Calculations on iron on the palladium site (Fe$_\text{Pd}$) (13-fold site) in hexagonal Pd$_{6}$Sn$_{2}$Te (space group P-62m) (1/18 substitution) with r2SCAN+rVV10 yield an electronic DOS in a window of about ±0.4 eV centered on the Fermi energy of 0.380 states/eV per atom, a spin polarisation of the electronic states near the Fermi level of -5.73 %, a M$_{tot}$ per cell of 2.407 μB and a maximum site-projected spin moment of 2.973 μB. Calculations on a neutral H interstitial in Cu2Cr3AsS8 (space group R-3m) (28-atom cell) with HSE06 yield a M$_{tot}$ per cell of 16.8 μB and a maximum site-projected spin moment of 2.902 μB. Calculations on the (11-20) face of hexagonal FeMn (space group P-6m2) (6.1 Å thin film) with N12 (remark: doubtful) yield a magnetic moment of 0.73 μ_B/atom. Calculations on a neutral Sb vacancy (next to 2 Al and 2 In) in In3Al2Sb5 (space group I-4m2) (30-atom cell) with r2SCAN+rVV10 (remark: doubtful: the moment doesn't fit the electron count, so bands are partly filled on this k-mesh) yield a M$_{tot}$ per cell of 0.652 μB and a maximum site-projected spin moment of 0.079 μB. Calculations on iron on the cobalt site (Fe$_\text{Co}$) (site 1 of 3) in monoclinic Co$_{3}$U (space group C2/m) (1/27 substitution) with HSE06 yield an electronic DOS in a window of about ±0.4 eV centered on the Fermi energy of 0.797 states/eV per atom. Calculations on AlB2-type B$_{2}$Ta (space group P6/mmm) with optB88-vdW yield an electronic DOS in a window of about ±0.4 eV centered on the Fermi energy of 0.326 states/eV per atom. With PBEsol, we obtain for neutral oxygen in an interstitial position (O$_\text{i}$) in rhombohedral TiW (space group R3) (W-rich limit, 32-atom supercell) a formation energy E$_{f}$ of -3.06 eV. With PBEsol, we obtain for a neutral Ir-on-Hf antisite in Hf4FeIr3 (space group I4/mmm) (32-atom cell) (remark: doubtful) a M$_{tot}$ per cell of 5.62 μB.